[MS1] Nb₃CrC₄ (Pm-3m), +2% biaxial strain in the (001) plane: electronic DOS in a window of about ±0.2 eV centered on the Fermi energy = 0.293 states/eV per atom, spin polarisation near the Fermi level = -6.92 %, largest single-site spin moment (m_max) = 2.434 μB, strain energy Es = 18.19 meV atom⁻¹, mean in-plane stress (negative in compression) = 13.08 GPa